crystal & space group & system & functional & remark & result & measured \\
\hline
Au2LaNaAs2 & Pnnm & start: r²SCAN & G0W0's levels and their symmetry (from r²SCAN, with HSE06's spin-orbit coupling) & - & classification margin from one-shot GW 0.75 eV; signed inversion gap at the G0W0 level (negative when bands are inverted) -0.99 eV & - \\
MnF3 & P6/m & start: HSE06 & spin-polarised G0W0@HSE06 & - & energy of the lowest unoccupied d state relative to the CBM (G0W0 on HSE06) 0.00 eV & - \\
FePTe & P2_1/c & (100) slab, spin-restricted & r2SCAN & - & surface energy γ 0.80 J/m2 & - \\
Ga2In3Cu3P2S6 & I-42m & - & r²SCAN+rVV10 & - & enthalpy of formation -0.59 eV per atom & - \\
TiMn3Co8Si4 & Pm-3m & - & r2SCAN & - & volume 11.1 Å^3/atom & - \\
GaY2P3 & Imm2 & - & r²SCAN+rVV10 & - & volume 22.0 Å^3/atom & - \\
VMg3O4 & Cmmm & - & r2SCAN & - & G-modulus 128 GPa; elastic modulus (E) 307 GPa & - \\
B20 CoGe & - & - & r2SCAN & - & density 9.05 g cm⁻³; E_coh per atom 4.32 eV per atom; density of states at the Fermi level 0.251 per eV per atom & CoGe (Ni3Sn4 type, C2/m): density 8.24 g/cm³ (pycnometric) \\
Mo2O5 & P-1 & - & r²SCAN+U & - & density 4.17 g cm⁻³; energy relative to competing phases 34 meV/atom & - \\
Y3N & P6_3/mmc & - & r2SCAN & the magnetic order is undecided & maximum atomic magnetic moment μ_max 0.37 Bohr magnetons; spontaneous magnetization 0.22 T; magnitude of the spin polarization at the Fermi level 24 % & - \\
W3Al2N6 & Cm & - & r2SCAN & - & magnetic moment per atom 0.00 μB per atom & - \\
GaPtSi2 & Cmcm & - & r2SCAN & - & volume 17.7 Å^3/atom & - \\
Pd2CoTe2 & Ibam & double counting: fixed, bands: pbesol, kelvin: 600 & PBEsol+DMFT at 600 K with a fixed double counting, paramagnetic & - & gap in the paramagnetic DMFT spectral function 0.0 eV; DMFT mass enhancement 1/Z 1.24; DMFT electronic specific heat coefficient per formula unit 5.7 mJ/(mol K²); largest long-lived local moment along one axis in paramagnetic DMFT 0.17 Bohr magnetons; maximum root-mean-square z component of the instantaneous local moment in DMFT 1.41 Bohr magnetons & - \\
N3S3Cl3 & P2_1/m & - & HSE06+D3 & - & calculated E_gap 3.66 eV & - \\
Mo8Ba8O23 & P4/mmm & double counting: following, bands: pbesol, kelvin: 600 & PBEsol+DMFT at 600 K, paramagnetic & - & gap in the paramagnetic DMFT spectral function 0.0 eV; DMFT mass enhancement 1/Z 2.22; DMFT electronic specific heat coefficient per formula unit 102.0 mJ/(mol K²); largest long-lived local moment along one axis in paramagnetic DMFT 1.38 Bohr magnetons; maximum root-mean-square z component of the instantaneous local moment in DMFT 2.16 Bohr magnetons & - \\
CuAu-ordered AlInAs2 & - & - & G0W0@HSE06 & - & minimum direct energy gap E_g from HSE06-based G₀W₀ 1.86 eV; excess of the smallest direct quasiparticle bandgap over the fundamental one in one-shot GW from HSE06 0.00 eV & - \\